Simulation summary

rutile GeO$_2$, $\mathrm{N_{O}}$ defect, M$_{tot}$ = 0 μ_B at q = +5, M$_{tot}$ = 1 μ_B at q = +4, metastable state at q = +4
functional: DD-r²SCAN
remark: it has rearranged away from the named sites; the same atoms are lower as another defect; an unsure charge correction
charge-state transition level (4+/5+) referenced to the VBM: 3.09 eV
charge-state transition level (4+/5+) under the CBM: 1.91 eV

cubic cerium dioxide, copper atom occupying a cerium lattice site
functional: G0W0@r²SCAN + r²SCAN relaxation energies
remark: less sure for a partly filled d or f shell; r2SCAN misplaces the host's 4f levels; a lower state may be missing; the host's gap may be too narrow; a doubtful quasiparticle; not converged with the cell's size; not checked against measurements
charge-state transition level (3-/2-) referenced to the VBM: 3.14 eV

InP, $\mathrm{Mn_{In}}$ defect, minimum-energy configuration at every charge state
functional: hybrid DFT (HSE06)
charge-state transition level (-/0) referenced to the VBM: 0.12 eV
dε(0/-1)/dP, referenced to the VBM: 7 meV/GPa
d(E$_C$ − E$_T$)/dp, 0/-1 level: 81 meV/GPa
expt.: InP (F-43m): defect level above the valence band 220 meV, or 0.22 eV (for Mn, acceptor, substitutional on In site, photo-ionization absorption)

1T-HfS$_2$ (P$\bar{3}$m1), $\mathrm{Pt_{Hf}}$ defect
functional: DD-RSH-CAM
remark: spin-orbit coupling matters here, and is left out; less sure for a partly filled d or f shell; a charge may not be stable
charge-state transition level (2-/-) referenced to the VBM: 2.05 eV
charge-state transition level (2-/-) under the CBM: 0.02 eV

GaAl$_3$P$_4$ (P$\bar{4}$3m), $\mathrm{Zn_{i}}$ defect, alloy with ordered site occupancies
functional: G0W0@r²SCAN + r²SCAN relaxation energies
remark: a lower state may be missing; the guest may have taken a host atom's site; not converged with the cell's size; not checked against measurements
charge-state transition level (0/2+) referenced to the VBM: 1.54 eV

MgZn$_7$Se$_8$ (F$\bar{4}$3m), $\mathrm{Ta_{i}}$ defect, alloy with ordered site occupancies
functional: hybrid DFT (HSE06)
remark: a lower state may be missing; spin-orbit coupling matters here, and is left out; less sure for a partly filled d or f shell; the host's gap may be too narrow; this method missed its lab check
charge-state transition level (2+/3+) referenced to the VBM: 0.44 eV
charge-state transition level (2+/3+) under the CBM: 2.05 eV
charge-state transition level (+/2+) referenced to the VBM: 2.09 eV
charge-state transition level (+/2+) under the CBM: 0.41 eV

4H-SiC, $\mathrm{Si_{C}}$-$\mathrm{O_{C}}$ associate, minimum-energy configuration at every charge state
functional: hybrid DFT (HSE06)
remark: its two charges lie on unlike sites or axes; not checked against measurements
charge-state transition level (0/2+) referenced to the VBM: 1.57 eV
dε(+2/0)/dP, referenced to the VBM: 6 meV/GPa
d(E$_C$ − E$_T$)/dp, +2/0 level: -4 meV/GPa

sphalerite (ZnS), $\mathrm{As_{Zn}}$ defect
functional: DD-RSH-CAM
remark: a charge may not be stable
charge-state transition level (2+/3+) referenced to the VBM: 0.68 eV
charge-state transition level (2+/3+) under the CBM: 3.42 eV
charge-state transition level (+/2+) referenced to the VBM: 0.87 eV
charge-state transition level (+/2+) under the CBM: 3.22 eV
charge-state transition level (2-/-) referenced to the VBM: 3.92 eV
charge-state transition level (2-/-) under the CBM: 0.17 eV